DFT results

We ran BEEF-vdW on TiIrO4 [P-421m] (remark: doubtful: it includes the strain energy of another functional's geometry) and found that its total energy with respect to the I41md-ordered phase is -8.972 meV per atom.
We ran LAK on WSiO4 [I41md] (Imm2 configuration) (remark: doubtful: it includes the strain energy of another functional's geometry) and found that its total energy with respect to the I41md-ordered phase is -0.063 meV per atom.
We ran HSE on VGeO4 [Cmmm] (remark: doubtful: it includes the strain energy of another functional's geometry) and found that its total energy with respect to the I41md-ordered phase is 48.10 meV per atom.
When IrAlO4 [P-421m] is calculated with TM (remark: doubtful: it includes the strain energy of another functional's geometry), the total energy with respect to the I41md-ordered phase is 10.09 meV per atom.
When Hf4CO [Pmm2] is calculated with MS-B86bl (remark: doubtful: it includes the strain energy of another functional's geometry), the total energy with respect to the I41md-ordered phase is 9.476 meV per atom.
When Zr4NO [Cmmm] is calculated with MACE-MPA-0 (machine-learned potential), the total energy with respect to the I41md-ordered phase is -1.057 meV per atom.
We ran rigid-ion Morse (force field) on ZrSnO4 [Pmmm] and found that its total energy with respect to the I41md-ordered phase is 1.885 meV per atom.
We ran r²SCAN on TiVO4 [Pmmm] (remark: doubtful: it includes the strain energy of another functional's geometry) and found that its total energy with respect to the I41md-ordered phase is 4.883 meV per atom.